DFT results

* Cr6GaAl in Pm-3, No. 200: r2SCAN + spin-orbit coupling orbital moments (spins along [111], Cr) -0.011 μB, orbital moments (spins along [2 −1 −1], Cr) -0.011 μB
* Zr3PdAu2Al3 in P-62m, No. 189: DFT (r2SCAN) field gradient Vzz (Au) -16.6 ×10²¹ V/m², field gradient's asymmetry (Au) 0.00, quadrupole coupling size (Au) 219 MHz, highest NQR line (Au) 110 MHz
* Bi4Ge3O12 in I-43d, No. 220, Ge self-interstitial: r2SCAN with HSE06 band edges emission peak if radiative (hole capture at charge 0) 0.90 eV
* Ba6RhAu2O in P21/c: DFT (r2SCAN) field gradient Vzz (Au) 8.39 ×10²¹ V/m², field gradient's asymmetry (Au) 0.63, quadrupole coupling size (Au) 111 MHz, highest NQR line (Au) 59.0 MHz
* IrPd3Ga4 in R3, No. 146, 193Ir Mössbauer resonance: DFT (r2SCAN) quadrupole splitting (Ir) 0.23 mm/s, field gradient Vzz (Ir) 1.48 ×10²¹ V/m², field gradient's asymmetry (Ir) 0.00
* C2/m Ni3Sn4(100) on I-42d CuGaS2(101): r2SCAN+rVV10 interface dipole -0.26 eV
* Pb2ZrTiO6 in R3m, No. 160, interstitial W: r2SCAN with HSE06 band edges (remark: further charges may be stable) transition level above valence band (+6/+4) 2.27 eV, transition level below conduction band (+6/+4) 1.62 eV, transition level above valence band (+4/+3) 2.48 eV, transition level below conduction band (+4/+3) 1.40 eV, transition level above valence band (+3/+2) 2.75 eV, transition level below conduction band (+3/+2) 1.13 eV
* LiCuMnO4 in Imma: DFT (r2SCAN) Curie Weiss temperature -141 K
* Y3PtSn3 in C2/m: DFT (r2SCAN) field gradient Vzz (Pt) 11.8 ×10²¹ V/m², field gradient's asymmetry (Pt) 0.83
* Yb2CoOsO6 in P-1, No. 2, 189Os Mössbauer resonance: DFT (r2SCAN) quadrupole coupling (Os) 2.59 mm/s, field gradient Vzz (Os) 3.64 ×10²¹ V/m², field gradient's asymmetry (Os) 0.29
* cubic double perovskite Ba2MgWO6, missing W atom, in the growth that favours it most: r2SCAN with HSE06 band edges formation energy with Fermi level at valence band top (charge +3) 1.48 eV, formation energy with Fermi level at valence band top (charge +2) 3.11 eV, formation energy with Fermi level at valence band top (charge +1) 4.78 eV, formation energy with Fermi level at valence band top (charge -1) 8.74 eV
* La3CuO2S3 in Pnma, No. 62, O on the S site, site 4c at 0.09 0.25 0.43, in the growth that favours it most: r2SCAN with HSE06 band edges formation energy with Fermi level in mid gap 0.90 eV
* LaRhAu in Pmma: DFT (r2SCAN) field gradient's asymmetry (Rh) 0.70
* Ag4CdGe2S7 in Cc, No. 9: HSE06 + spin-orbit coupling undoped Seebeck coefficient (900 K) -925 μV/K
* AuV2Te6 in C2/m, No. 12, 197Au Mössbauer resonance: r2SCAN+rVV10 quadrupole splitting (Au) -3.61 mm/s, field gradient Vzz (Au) -34.0 ×10²¹ V/m², field gradient's asymmetry (Au) 0.06
* VPd4Al in P4/mmm: r2SCAN + spin-orbit coupling magnetic anisotropy constant 0.28 MJ/m³, magnetic anisotropy energy 0.15 meV per magnetic atom
* Ba2LaAu6 in P6/mmm, No. 191, 197Au Mössbauer resonance: DFT (r2SCAN) quadrupole splitting (Au) 3.16 mm/s, field gradient Vzz (Au) 29.3 ×10²¹ V/m², field gradient's asymmetry (Au) 0.34
* Hf2Co7 in Fmmm: r2SCAN + spin-orbit coupling orbital moments (spins along a, Hf) -0.030 μB
* Ag2CdF6 in P-1, No. 2: hybrid DFT (HSE06) sizes of the largest moments within atomic spheres (Ag) 0.62 μB, sizes of the largest moments within atomic spheres (F) 0.11 μB
* La2FeAl4Ge2 in I4/mmm, No. 139: r2SCAN + spin-orbit coupling orbital moments (spins along c, La) -0.007 μB, orbital moments (spins along c, Fe) 0.038 μB, orbital moments (spins along [110], La) -0.010 μB, orbital moments (spins along [110], Fe) 0.048 μB
* Y8IrPd2 in C2/m, No. 12: DFT (r2SCAN) field gradient Vzz (Ir) -9.46 ×10²¹ V/m², field gradient's asymmetry (Ir) 0.29, quadrupole coupling size (Ir) 187 MHz, highest NQR line (Ir) 94.6 MHz
* Sr2PtZn6 in P-3m1, No. 164: DFT (r2SCAN) field gradient Vzz (Pt) -0.13 ×10²¹ V/m², field gradient's asymmetry (Pt) 0.00
* BaHfSi3O9 in P-6c2, Al on Hf's site, in the growth that favours it most: r2SCAN with HSE06 band edges (remark: further charges may be stable) formation energy with Fermi level at valence band top (charge 0) 1.68 eV, formation energy with Fermi level at valence band top (charge -1) 3.50 eV
* Hg2V3Cl8 in C2/m: DFT (r2SCAN) Curie temperature 56 K, mean field temperature 188 K, Curie Weiss temperature 181 K, magnon bandwidth 84 meV, spin wave stiffness 53 meV Å², exchange stiffness 0.42 pJ/m
* Rb2Na3ReO6 in C2/m, No. 12, Rb on the Na site, site 2a at 0 0 0, in the growth that favours it most: r2SCAN with HSE06 band edges formation energy with Fermi level in mid gap 0.16 eV
* RhIr2Si2 in P-3m1, No. 164: DFT (r2SCAN) field gradient Vzz (Ir) 2.80 ×10²¹ V/m², field gradient's asymmetry (Ir) 0.00, quadrupole coupling size (Ir) 55.2 MHz, highest NQR line (Ir) 27.6 MHz
* NaN3 in C2/m: r2SCAN shifted to the HSE06 gap Abbe number 31
* VGa in P4/mmm: DFT (r2SCAN) universal anisotropy index 2.5
* Ba2Sr2Au in P4/mmm, No. 123: DFT (r2SCAN) quadrupole coupling size (Au) 119 MHz, highest NQR line (Au) 59.5 MHz
* GaAl2P3 in Cc, No. 9, Al self-interstitial, in the growth that favours it most: r2SCAN with HSE06 band edges (remark: further charges may be stable) formation energy with Fermi level at valence band top (charge +1) 1.71 eV
* Nb6FeCu in I4/mmm: r2SCAN + spin-orbit coupling magnetic anisotropy constant 0.15 MJ/m³, magnetic anisotropy energy 0.12 meV per magnetic atom
* CuAuSeS3 in P21/m: DFT (r2SCAN) field gradient Vzz (Au) 22.2 ×10²¹ V/m², field gradient's asymmetry (Au) 0.13